Compound, System, Theory, Remark, Size of the quadrupole coupling C_Q of ²H (mean over 26 sites) [MHz], Size of the quadrupole coupling C_Q of ²H (lowest of 26 sites) [MHz], Size of the quadrupole coupling C_Q of ²H (highest of 26 sites) [MHz], Scatter (1σ) of the size of the quadrupole coupling C_Q of ²H (over 26 sites) [MHz], Size of the quadrupole coupling C_Q of ²H (mean over the 4 sites where its O is bonded to 2 In and 1 Zn) [MHz], Size of the quadrupole coupling C_Q of ²H (mean over the 3 sites where its O is bonded to 1 In and 1 Ga) [MHz]
InGaZnO4 quenched into the amorphous state at 3 K ps⁻¹, hydroxyl's H at interstitial H (charge +1), HSE06 on r2SCAN geometries, "such values missed their lab check, which had only other elements; a learned potential made the glass; some sites include a lasting rearrangement of the glass", 0.235, 0.145, 0.301, 0.040, 0.272, 0.211